First-principles data

Compound  Space group  Theory  Remark  Enthalpy of formation [eV atom⁻¹]
Fe₂Mn₂Ni₆PdPt₅  Fmm2  SOGGA11  doubtful: it includes the strain energy of another functional's geometry  -0.23